First-principles data

the aqueous cleavage of the Hf-O bond of Hf(OH)3-OHf(OH)3 (a cluster model of HfO2) by HF with H3O⁺ (3 further explicit waters, etchant at 1 mol/L, its parts already together, a path on which the metal first binds the new group) was studied in LC-ωPBE-D3(BJ)/SMD//B3LYP-D4 (remark: this method missed its lab check; the metal has fewer neighbors than in many solids, so may react far more easily than its film; the metal may hold too few waters; ωB97M-V's barriers on metals are below measured ones; forms with a further bridge, which can be much lower, were left out), where its Δ‡G at 25 °C (greatest increase from the reactants or any preceding local minimum) equals 55.2 kJ/mol and its decadic logarithm of the Eyring–Polanyi rate per bond in s⁻¹ at 25 °C with the pre-formed etchant complex at 1 mol dm⁻³ equals 3.1.
the aqueous cleavage of the Si-N bond of Si(NH2)2(OH)-NH2 (a cluster model of silicon nitride) by HF with HCl (3 further explicit waters, etchant at 1 mol/L, its parts already together, associative path) was studied in PBE0-D3(BJ)/SMD//B3LYP-D4 (remark: this method missed its lab check; ωB97M-V's Si-N barriers are far below those from measured etch rates), where its Δ‡G at 25 °C (greatest increase from the reactants or any preceding local minimum) equals 39.3 kJ/mol and its decadic logarithm of the Eyring–Polanyi rate per bond in s⁻¹ at 25 °C with the pre-formed etchant complex at 1 mol dm⁻³ equals 5.9.